Computed values

Compound; Method; Result
Si hopping along Si³⁺-Si³⁺-O at a Si(001)/SiO2 interface, model B (entry 1: Si-Si 2.26 Å, Si-O-Si 123°) at -0.1% strain; PET-MAD (a learned potential); "formation energy relative to the atom in crystalline Si 4.05 eV; energy change in the hop -0.162 eV"
Pb hopping along Si⁰-Si³⁺-O at a Si(001)/SiO2 interface, model A (entry 37: Si-Si 2.33 Å, Si-O-Si 143°); r²SCAN (CP2K, on a learned potential's structure, mesh: 2); "formation energy relative to the atom in crystalline Si 3.22 eV; energy change in the hop 1.31 eV"
Ge hopping along Si⁴⁺-O-Si⁴⁺ in amorphous SiO2 with an oxygen vacancy (across 28: Si-O-Si 136°); HSE06 hybrid DFT; "formation energy relative to the atom in crystalline Si 4.63 eV; energy change in the hop 0.446 eV; migration barrier 0.763 eV"
carbon diffusion step along S-Si⁴⁺-O (S replacing O, around 8, 129° and 153° Si-O-Si angles) in model A of the -2.0%-strained Si(110)–SiO2 boundary; PET-MAD (a learned potential); "formation energy relative to the atom in crystalline Si 3.35 eV; energy change in the hop 0.799 eV"
Al hopping along O-Si⁴⁺-O at a Si(111)/SiO2 interface, model A (around 6: Si-O-Si 130° and 120°); PET-MAD (a learned potential); "formation energy relative to the atom in crystalline Si 1.56 eV; energy change in the hop 0.366 eV"
arsenic diffusion via O-Si⁴⁺-O around site 27 in thick SiO2/Si(001) interface model F strained by +4.0% (Si-O-Si bond angles of 159° and 179°); r²SCAN (CP2K, on a learned potential's structure, spin orbit: False); "formation energy relative to the atom in crystalline Si 3.14 eV; energy change in the hop -1.32 eV"
C hopping along C(for Si²⁺)-O-Si²⁺ at a Si(001)/SiO2 interface, model A (across 7: Si-O-Si 138°); PET-MAD (a learned potential); "formation energy relative to the atom in crystalline Si 0.495 eV; energy change in the hop 1.58 eV"
Si(110)/SiO2 interface (model A, -8.0% strain) with Tl hopping along the O–Si⁴⁺–O segment around site 17 (Si–O–Si bond angles: 135°, 117°); PET-MAD (a learned potential); "formation energy relative to the atom in crystalline Si -2.21 eV; energy change in the hop 4.23 eV"
Si diffusion via Si⁰-Ge-O (Ge on the Si³⁺ site) in SiO2/Si(001) interface model A (entry 1, d(Si-Si) = 2.39 Å, ∠Si-O-Si = 118°); HSE06 (CP2K, on a learned potential's structure); "formation energy relative to the atom in crystalline Si 3.71 eV; energy change in the hop -0.700 eV"
N hopping along Si⁰-Si¹⁺-O at a thick Si(001)/SiO2 interface, model F (entry 10: Si-Si 2.53 Å, Si-O-Si 133°) at +1.0% strain; HSE06 hybrid DFT; "formation energy relative to the atom in crystalline Si -1.95 eV; energy change in the hop 4.06 eV; migration barrier 4.95 eV"
Na hopping along Al(for Si⁴⁺)-O-Si⁴⁺ in amorphous SiO2, model B (across 2: Si-O-Si 117°); HSE06 hybrid DFT; "formation energy relative to the atom in crystalline Si -7.38 eV; energy change in the hop 0.184 eV"
O hopping along Si²⁺-NH(for O)-Si²⁺ at a Si(001)/SiO2 interface, model A (across 10: Si-O-Si 139°) at +6.0% strain; PET-MAD (a learned potential); "formation energy relative to the atom in crystalline Si 2.15 eV; migration barrier 1.23 eV"
Ge hop O → Si⁴⁺ → CH2 in model E of a-SiO2 with CH2 substituted for O (around 31, Si–O–Si angles 120° and 120°); PET-MAD (a learned potential); "formation energy relative to the atom in crystalline Si 3.22 eV; migration barrier 1.26 eV"
interfacial Pt migration in Si(001)/SiO2 (model A, path O-Si⁴⁺-O, site 15, Si-O-Si angles 140°, 139°); HSE06 (CP2K, on relaxed structures); "formation energy relative to the atom in crystalline Si 2.82 eV; migration barrier 1.88 eV"
O–Si(IV)–O hopping pathway for phosphorus at the interface between Si(110) and SiO2 at an applied strain of -4.0% (structure C, around site 4, Si–O–Si bridges of 129° and 130°); PET-MAD (a learned potential); "formation energy relative to the atom in crystalline Si 4.61 eV; energy change in the hop -0.307 eV"
B migration along Ge–O–C (Ge on a Si²⁺ site, C on a Si³⁺ site) at the Si(001)/SiO2 interface under -1.2% strain (model B, across bridge 19, Si–O–Si angle 148°); HSE06 (VASP, on relaxed structures, arrangements: 3); "formation energy relative to the atom in crystalline Si 2.16 eV; energy change in the hop -1.09 eV"
Ga hop along Si²⁺-O-Si³⁺ at Si(001)/SiO2 (interface model B, across site 19, ∠Si-O-Si = 148°, ε = -1.2%); PET-MAD (a learned potential); "formation energy relative to the atom in crystalline Si 4.08 eV; energy change in the hop 0.949 eV"
K hopping along O-Si⁴⁺-O at a Si(111)/SiO2 interface, model A (around 1: Si-O-Si 117° and 117°) at -2.4% strain; PET-MAD (a learned potential); "formation energy relative to the atom in crystalline Si -7.53 eV; energy change in the hop 4.94 eV"
H migration along the Si⁰-Si¹⁺-O pathway at a thick Si(001)/SiO2 interface (model H, entry 29, Si-Si bond length 2.36 Å, Si-O-Si bond angle 145°); PET-MAD (a learned potential); "formation energy relative to the atom in crystalline Si -0.369 eV; migration barrier 1.12 eV"
fluorine atom hopping along a 139° Si³⁺–O–Si³⁺ bridge at the boundary between (110) silicon and SiO2 (model D, bridge no. 14); PET-MAD (a learned potential); "formation energy relative to the atom in crystalline Si -1.03 eV; energy change in the hop -0.560 eV"
palladium diffusing along Si⁴⁺–O–Si⁴⁺ bridge 6 (∠Si–O–Si = 116°) in model D of amorphous SiO2; PET-MAD (a learned potential, repeats: 2x2x1); "formation energy relative to the atom in crystalline Si 1.69 eV; migration barrier 0.575 eV"
C hopping along Si⁰-Ge(for Si¹⁺)-O at a Si(110)/SiO2 interface, model D (entry 35: Si-Si 2.38 Å, Si-O-Si 140°); HSE06 (CP2K, on a learned potential's structure); "formation energy relative to the atom in crystalline Si 1.02 eV; migration barrier 2.40 eV"
B jump along Si(0)-Si(2+)-O in model A of the SiO2/Si(001) interface (entry 54, with Si-Si bond length 2.40 Å and Si-O-Si bond angle 148°); PET-MAD (a learned potential); "formation energy relative to the atom in crystalline Si 2.43 eV; energy change in the hop -1.21 eV"
As hopping along Ge(for Si⁰)-Si²⁺-O at a Si(001)/SiO2 interface, model A (entry 32: Si-Si 2.36 Å, Si-O-Si 142°) at -7.5% strain; PET-MAD (a learned potential); "formation energy relative to the atom in crystalline Si 3.32 eV; energy change in the hop 0.760 eV"